DFT results

## InGeI5 (P4/n)
r²SCAN+rVV10 results
formation enthalpy: -0.44 eV atom⁻¹

## orthorhombic SrGaN (Cmcm)
DFT-r2SCAN results
formation enthalpy: -0.72 eV atom⁻¹

## orthorhombic LiTaCoH5 (Imm2)
DFT-r2SCAN results
formation enthalpy: -0.07 eV atom⁻¹

## hexagonal MgCuZn (P63/mmc)
r²SCAN+rVV10 results
formation enthalpy: -0.08 eV atom⁻¹

## trigonal Ra3Ga3NbSi2O14 (P321)
DFT-r2SCAN results
formation enthalpy: -2.83 eV atom⁻¹

## tetragonal ScIr2Si2 (I4/mmm)
DFT-r2SCAN results
formation enthalpy: -1.06 eV atom⁻¹

## trigonal Tl2BeF4 (P3)
vdW-DF-cx results
formation enthalpy: -2.41 eV atom⁻¹

## hexagonal MoOsB4 (P-6m2)
DFT-r2SCAN results
formation enthalpy: -0.31 eV atom⁻¹

## orthorhombic HfRuH3 (Cmcm)
DFT-r2SCAN results
formation enthalpy: -0.42 eV atom⁻¹

## orthorhombic Li3(CN2)(N3) (Cmme)
DFT-r2SCAN results
formation enthalpy: -0.46 eV atom⁻¹

## monoclinic CuIn2S3I (Cm)
r²SCAN+rVV10 results
formation enthalpy: -0.62 eV atom⁻¹

## Mg2PdZn (Fm-3m)
DFT-r2SCAN results
formation enthalpy: -0.42 eV atom⁻¹

## trigonal Li2SiF6 (P321)
DFT-r2SCAN results
formation enthalpy: -3.38 eV atom⁻¹
measured: formation enthalpy = -704.4 kcal/mol (298 K)

## orthorhombic Tl3InCl4 (Pmm2)
r²SCAN+rVV10 results
formation enthalpy: -1.15 eV atom⁻¹

## LiPdAlSi (F-43m)
DFT-PBE results
formation enthalpy: -0.44 eV atom⁻¹

## monoclinic CaCd(SeCN)4 (C2)
DFT-r2SCAN results
formation enthalpy: -0.13 eV atom⁻¹

## orthorhombic K2PdBr3F (Amm2)
DFT-r2SCAN results
formation enthalpy: -1.59 eV atom⁻¹

## hexagonal Mg3BN3 (P-6m2)
r²SCAN+rVV10 results
formation enthalpy: -1.06 eV atom⁻¹

## hexagonal BaPtBi (P63/mmc)
DFT-r2SCAN results
formation enthalpy: -0.88 eV atom⁻¹

## ThFeAsN (P4/nmm)
DFT-r2SCAN results
formation enthalpy: -1.25 eV atom⁻¹

## Si6IBr (P2/m)
r²SCAN+D4 results
formation enthalpy: -0.16 eV atom⁻¹

## cubic Sc2CuBe (Fm-3m)
DFT-r2SCAN results
formation enthalpy: -0.15 eV atom⁻¹

## tetragonal AgCdVO4 (I-4)
DFT-r2SCAN results
formation enthalpy: -1.66 eV atom⁻¹

## orthorhombic CoRuP2 (Pmn21)
DFT-r2SCAN results
formation enthalpy: -0.11 eV atom⁻¹

## monoclinic CsTaOF4 (C2/m)
DFT-r2SCAN results
formation enthalpy: -3.40 eV atom⁻¹

## tetragonal CuZn2GaS4 (I-4)
DFT-HSE06 results
formation enthalpy: -0.85 eV atom⁻¹

## cubic Ba3MoO6 (Fm-3m)
BEEF-vdW results
formation enthalpy: -2.53 eV atom⁻¹

## CdI2-type ZrSe2
r²SCAN+rVV10 results
formation enthalpy: -1.57 eV atom⁻¹

## hexagonal YGaO3 (P63/mmc)
DFT-HSE06 results
formation enthalpy: -2.83 eV atom⁻¹

## tetragonal Pt2CuZn (P4/mmm)
DFT-r2SCAN results
formation enthalpy: -0.41 eV atom⁻¹

## YGeSbO6 (P312)
DFT-HSE06 results
formation enthalpy: -2.23 eV atom⁻¹

## tetragonal CaIrGeH (P4/nmm)
DFT-r2SCAN results
formation enthalpy: -0.69 eV atom⁻¹